First-principles data

| Crystal | Case | Theory | Remark | Result |
|---|---|---|---|---|
| V(110)/W(110) bcc–bcc metal junction | stack given from the bottom upwards, 9:8 matched surface cells, coherency strain up to 0.1%, azimuthal misorientation 19° between successive crystals' close-packed rows | DFT-r2SCAN | an idealized interface | d$_{interlayer}$ (bottom V/top W) 2.12 Å; minimum V–W separation between the underlying V and the overlying W 2.57 Å |
| bcc Mo(110) / ThSi2-type LaSi2(100) junction | stack given from the bottom upwards, 26:3 matched surface cells, coherency strain up to 1.4%, azimuthal misorientation 7° between successive crystals' close-packed rows | DFT-r2SCAN | an idealized interface; a layer is distorted or partly rebuilt; a lower structure may exist | interface interlayer spacing, Mo below, LaSi$_2$ above 2.32 Å; smallest Mo–Si spacing between the lower Mo and the upper LaSi$_2$ 2.39 Å; smallest Mo–La spacing between the lower Mo and the upper LaSi$_2$ 3.02 Å |